Computed values

Compound  Symmetry  Case  Theory  Remark  Result
9R-BaRuO3  R-3m  Sn substituting for Ru (site 2 of 2), 1 in 6  r2SCAN+rVV10  doubtful: it includes the strain energy of another functional's geometry  substitution energy E_sub -1.32 eV
Ni4 Ti3  R-3, rhombohedral  -  AM05  -  density of states within about 0.4 eV of the Fermi energy 0.918 states/eV per atom